Relaxed structures from a DFT study of a free-standing 1.29 nm thick (001) film of Pt2Si (I4/mmm); 9 atomic layers, both faces Si-terminated

They can include metastable forms, forms that only their symmetry keeps from distorting, and reference structures, such as a clean host or a free molecule. Many lattices were held, and may come from another functional.

A film (8 Pt and 5 Si atoms), relaxed in PBEsol:
13
Lattice="3.9467 0 0 0 3.9467 0 0 0 26.9" pbc="T T F"
Si 0 0 7.547
Pt 1.973 0 8.955
Pt 0 1.973 8.955
Si 1.973 1.973 10.462
Pt 1.973 0 11.959
Pt 0 1.973 11.959
Si 0 0 13.45
Pt 1.973 0 14.941
Pt 0 1.973 14.941
Si 1.973 1.973 16.438
Pt 1.973 0 17.945
Pt 0 1.973 17.945
Si 0 0 19.353

A film (8 Pt and 5 Si atoms), relaxed in r2SCAN:
13
Lattice="3.9467 0 0 0 3.9467 0 0 0 26.9" pbc="T T F"
Si 0 0 7.525
Pt 1.973 0 8.919
Pt 0 1.973 8.919
Si 1.973 1.973 10.441
Pt 1.973 0 11.947
Pt 0 1.973 11.947
Si 0 0 13.45
Pt 1.973 0 14.953
Pt 0 1.973 14.953
Si 1.973 1.973 16.459
Pt 1.973 0 17.981
Pt 0 1.973 17.981
Si 0 0 19.375
